Simulation summary

## amorphous O0.6667Zr0.3333, Bi substitutional on Zr, site-averaged
r2SCAN results
remark: the same calculation in HSE06 failed its lab check; a learned potential made the glass
charge-state transition level (+1/0) referenced to the VBM: 1.12 eV
charge-state transition level (0/-1) referenced to the VBM: 0.89 eV
charge-state transition level (-1/-2) referenced to the VBM: 3.88 eV
charge-state transition level (+1/-1) referenced to the VBM: 1.01 eV

## amorphous O0.6667Si0.3333, Nb substitutional on Si, site-averaged
HSE06 results
remark: this method failed its lab check; a learned potential made the glass; HSE06 spreads holes too much in silica
charge-state transition level (+1/0) referenced to the VBM: 4.22 eV
charge-state transition level (+1/0) under the CBM: 3.28 eV
charge-state transition level (0/-1) referenced to the VBM: 6.35 eV
charge-state transition level (0/-1) under the CBM: 1.14 eV